Computed values

[PET-OMat-S+D3(BJ) (machine-learned potential)] Ga2In2SeTe5 in Cm: formation energy from the elements = -0.29 eV per atom
[PET-OMat-S (machine-learned potential)] HgMg3Se4 in P-43m: formation energy from the elements = -0.98 eV per atom